Computed values

We ran SevenNet-l3i5 (machine-learned potential) on Ti2MoGe6 (C222, no. 21) and found that its cell volume per atom is 16.0 Å3/atom.